ScZrIn intermetallic [No. 194] by BEEF-vdW => density of states within about 0.4 eV of the Fermi level 1.243 states/eV per atom
Sr2Rh5Zn5 intermetallic [No. 47], neutral V(Rh) center (next to 3 Rh and 5 Zn), 24 atoms/cell by HSE12 => density of states within about 0.4 eV of the Fermi level 0.332 states/eV per atom
HfZrMnFe [F-43m], neutral Zr-on-Hf antisite, 32-atom cell by DFT (r2SCAN) (remark: doubtful: the cell may not be fully relaxed) => density of states within about 0.4 eV of the Fermi level 0.821 states/eV per atom, spin polarisation near the Fermi level -18.26 %, net spin moment of the cell 15.92 μB, largest spin moment on one atom 3.230 μB
MgRh2 intermetallic [No. 227], Pb(Mg) center, 12.5% Pb doping by DFT (PBEsol) => density of states within about 0.4 eV of the Fermi level 1.072 states/eV per atom
Hf5Ge3 [P63/mcm], Ti substituting for Hf (15-fold site), 1 in 20 by DFT (PBEsol) => density of states within about 0.4 eV of the Fermi level 0.523 states/eV per atom
Mg4Ag2Cu intermetallic [No. 166], Al(Mg) center (11-fold site), 1 out of 16 by r2SCAN+rVV10 => density of states within about 0.4 eV of the Fermi level 0.299 states/eV per atom
Co3Al3Si4 [Im-3m], Zn substituting for Al, 1 in 12 by DFT (r2SCAN) => density of states within about 0.4 eV of the Fermi level 0.275 states/eV per atom
BaNi2Al9 [P6/mmm], Zn substituting for Al (2-fold site), 1 in 18 by hybrid DFT (HSE06) => density of states within about 0.4 eV of the Fermi level 0.256 states/eV per atom
niobium selenide NbSe5, nanosheet by DFT (r2SCAN) => density of states within about 0.4 eV of the Fermi level 0.325 states/eV per atom
hafnium tungsten titanium oxide HfW2TiO8 [No. 44] by TM => density of states within about 0.4 eV of the Fermi level 0.416 states/eV per atom
Hf6PtIn2 [P-62m], neutral Hf-on-In antisite, 27-atom cell by hybrid DFT (HSE06) => density of states within about 0.4 eV of the Fermi level 0.628 states/eV per atom
calcium aluminum oxide Ca6Al2O [No. 12] by BEEF-vdW => density of states within about 0.4 eV of the Fermi level 0.724 states/eV per atom